DFT results

* Ni4MnY (space group F-43m, #216): r²SCAN net magnetization 0.93 μB/atom
* Zn5PbS5Se (space group P3m1, #156): HLE17 hole conductivity effective mass (directional harmonic mean) 0.720 m₀
* GaAuClBr3 (space group P1, #1): r²SCAN Debye temperature derived from elastic moduli 75.96 K
* FePd2PtNi4 (space group Pm): MACE-MPA-0 (machine-learned potential) speed of sound (shear waves, polycrystal) 2.679 km s⁻¹, Debye temperature derived from elastic moduli 380.5 K
* Pd2ScSb (space group Fm-3m, #225): HSE heat of formation -1.07 eV per atom
* SbSe2 (space group C2/m, #12), +1% biaxial strain in the (001) plane: rev-vdW-DF2 volume per atom 28.9 Å3/atom
* Ni2Co7 (space group Immm), +2% biaxial strain in the (100) plane, other dimensions held: SevenNet-0 (machine-learned potential) strain energy 9.826 meV/atom, average of the two in-plane principal stresses (tension taken as positive) 7.271 GPa
* BiNS2F6 (space group Cmmm, #65), +0.75% shear strain between [100] and [010]: r²SCAN+D3(BJ) (remark: doubtful) electron effective mass m* 1.98 m₀
* MoLi2Ag2O4 (space group C2/m, #12): CHGNet 0.3.0 (machine-learned potential) (remark: doubtful: it relaxed to a cell whose proportions differ from the given one's by over 8%) volume per atom 13.8 Å3/atom
* Ca2Rh3Zn (space group R-3m), +1% uniaxial strain along [0001]: GGA-PBEsol density of states within about 0.2 eV of the Fermi energy 0.931 states/eV per atom, strain energy 0.902 meV/atom, longitudinal stress in uniaxial tension (+) or compression (−) 1.607 GPa
* tantalum phosphide (space group Fm-3m, #225): RPA@r²SCAN heat of formation -0.49 eV per atom
* C5H8NO3PS (space group P21/c), at 4.5 GPa: LDA (remark: doubtful) electron effective mass m* 5.74 m₀